DFT results

According to HSE06 + spin-orbit coupling, hole-type charge carriers in SrCuInS3 in P21/m has a Seebeck coefficient at 600 K (doping 1e+18 per cm³) of 675 μV/K, a Seebeck coefficient at 600 K (doping 1e+19 per cm³) of 476 μV/K, a Seebeck coefficient at 600 K (doping 1e+20 per cm³) of 276 μV/K and a Seebeck coefficient at 600 K (doping 1e+21 per cm³) of 60 μV/K.
At the HSE06 + spin-orbit coupling level, electrons as charge carriers in WTe2 in R3m shows a Seebeck coefficient at 600 K (doping 1e+18 per cm³) of -634 μV/K, a Seebeck coefficient at 600 K (doping 1e+19 per cm³) of -438 μV/K, a Seebeck coefficient at 600 K (doping 1e+20 per cm³) of -251 μV/K and a Seebeck coefficient at 600 K (doping 1e+21 per cm³) of -99 μV/K.